rev-vdW-DF2 run on reaction Sc(CH3C(O)CHC(CH2)O)* → Sc* + CH3C(O)CHC(CH2)O* on Sc/Si-terminated ScSi(010) (axes c < a < b) (remark: the saddle has no imaginary mode on a rigid slab) finished: r(Sc···O) of the scissile bond in the transition structure = 4.19 Å, Bader charge on the adsorbate in the transition state (net) = -1.07 e, ZPE correction to the forward barrier = 0.04 eV